formula; space group; system; method; surface energy [J/m²]
rhombohedral TlBS2(01-12) surface; R-3c; -; r²SCAN+rVV10; 0.26
Heusler Ru2MnGa; Fm-3m; (100) surface; r²SCAN; 2.61
trigonal TiVGeC(0001) surface; P-3m1; -; r²SCAN; 2.56
Sb2Te3; Pnma; (301) surface; r²SCAN+rVV10; 0.25